Computed values

An Ag substitutional on Pt (Ag_Pt) in orthorhombic Mn3PtNi4 in Cmmm, orthorhombic (substitution level 1/4) was studied in r2SCAN+rVV10, where its N(E) within ~0.4 eV of E_F equals 0.628 states/eV per atom, its spin polarisation of the electronic states near the Fermi level equals -34.42 %, its net spin magnetic moment per cell equals 56.64 μ_B and its max. atomic spin moment m_s equals 3.830 μ_B.
A neutral As vacancy defect (Vac_As) in rhombohedral AsP3 in R3m, rhombohedral (calculated in a cell of 64 atoms) was studied in optB88-vdW, where its N(E) within ~0.4 eV of E_F equals 0.197 states/eV per atom.
trigonal HfWSi2C4 in P3m1, trigonal was studied in DFT (PBEsol), where its N(E) within ~0.4 eV of E_F equals 0.278 states/eV per atom.
hexagonal Mn3Co in P63/mmc, hexagonal was studied in DFT (PBEsol), where its N(E) within ~0.4 eV of E_F equals 1.097 states/eV per atom.
An Al substitutional on Co (Al_Co) in orthorhombic CoGaGe in Pnma, orthorhombic (substitution level 1/8) was studied in DFT (PBEsol), where its N(E) within ~0.4 eV of E_F equals 0.530 states/eV per atom.
Co substituting for Ni (site 1 of 4) in MgSc3Ni8 in Cm (1 in 24) was studied in DFT (r2SCAN), where its N(E) within ~0.4 eV of E_F equals 0.791 states/eV per atom, its spin polarisation of the electronic states near the Fermi level equals -9.16 % and its max. atomic spin moment m_s equals 1.650 μ_B.
Within vdW-DF, YCuZn in P31m is found to have a N(E) within ~0.4 eV of E_F of 0.713 states/eV per atom.
A neutral Pd antisite on the Cu site (Pd_Cu) (next to 8 Cu, 2 Pd and 2 Pt) in tetragonal PtPdCu6 in P4/mmm, tetragonal (calculated in a cell of 32 atoms) was studied in DFT (PBEsol), where its N(E) within ~0.4 eV of E_F equals 0.467 states/eV per atom.
Within WC, a W substitutional on Y (W_Y) in cubic yttrium hexaboride (YB6) in Pm-3m, cubic (substitution level 1/4) is found to have a N(E) within ~0.4 eV of E_F of 0.188 states/eV per atom.
Within DFT (PBEsol), a S substitutional on O (S_O) in orthorhombic La5Sn3O in Fmmm, orthorhombic (substitution level 1/4) is found to have a N(E) within ~0.4 eV of E_F of 0.868 states/eV per atom.
A neutral Mo antisite on the W site (Mo_W) in tetragonal ordered W0.5Mo1.5N in P-4m2, tetragonal (calculated in a cell of 24 atoms) was studied in DFT (r2SCAN), where its N(E) within ~0.4 eV of E_F equals 0.581 states/eV per atom.
A neutral N vacancy (next to 3 Nb and 2 Ta) in TaNbN2 in P321 (36-atom cell) was studied in r2SCAN+rVV10, where its N(E) within ~0.4 eV of E_F equals 0.203 states/eV per atom.
Ca2IrPd3Sn4 in P-4m2 was studied in optPBE-vdW, where its N(E) within ~0.4 eV of E_F equals 0.472 states/eV per atom.
Within DFT (r2SCAN), an Al substitutional on Co (Al_Co) in hexagonal tricobalt nitride (Co3N) in P6322, hexagonal (substitution level 1/18) is found to have a N(E) within ~0.4 eV of E_F of 0.844 states/eV per atom, a spin polarisation of the electronic states near the Fermi level of -53.89 %, a net spin magnetic moment per cell of 19.7 μ_B and a max. atomic spin moment m_s of 1.463 μ_B.
A neutral Au-on-Bi antisite in Au2Ag2SnBi in I4mm (30-atom cell) was studied in DFT-LDA, where its N(E) within ~0.4 eV of E_F equals 0.359 states/eV per atom.
A Mg substitutional on Nb (Mg_Nb) (site 2 of 2) in distorted 1T-niobium ditelluride (substitution level 1/9) was studied in DFT (r2SCAN), where its N(E) within ~0.4 eV of E_F equals 0.513 states/eV per atom.
A Ta substitutional on Mo (Ta_Mo) in orthorhombic W6Mo in Fmmm, orthorhombic (with 25% tantalum) was studied in vdW-DF3-opt2, where its N(E) within ~0.4 eV of E_F equals 0.480 states/eV per atom.
Within rVV10, a neutral Se vacancy (site 3 of 3) in NbW3S2Se6 in Imm2 (24-atom cell) is found to have a N(E) within ~0.4 eV of E_F of 0.431 states/eV per atom.
A sheet of TaW2S4Se2 was studied in TM, where its N(E) within ~0.4 eV of E_F equals 0.332 states/eV per atom.
Within DFT (r2SCAN), W2CrPdN in P4/mmm is found to have a N(E) within ~0.4 eV of E_F of 0.828 states/eV per atom.
A Zr substitutional on Ti (Zr_Ti) (14-fold site) in hexagonal Ti2Sn in P63/mmc, hexagonal (substitution level 1/24) was studied in hybrid DFT (HSE06), where its N(E) within ~0.4 eV of E_F equals 0.431 states/eV per atom.
A Gd substitutional on La (Gd_La) in T′-lanthanum cuprate (substitution level 1/10) was studied in hybrid DFT (HSE06), where its N(E) within ~0.4 eV of E_F equals 0.000 states/eV per atom, its net spin magnetic moment per cell equals 4 μ_B and its max. atomic spin moment m_s equals 6.928 μ_B.
hexagonal RuIr3 in P63/mmc, hexagonal was studied in hybrid DFT (HSE06), where its N(E) within ~0.4 eV of E_F equals 0.893 states/eV per atom.
Within vdW-DF-cx, Fe substituting for Rh in Hf3Rh2In3 in P-62m (1 in 6) is found to have a N(E) within ~0.4 eV of E_F of 0.486 states/eV per atom.